orthorhombic magnesium germanium arsenide (space group Pna2_1, #33) by r2SCAN -> bulk elastic modulus 59 GPa
Cd3PI2 (space group P-3m1) by r²SCAN+rVV10 -> bulk elastic modulus 25 GPa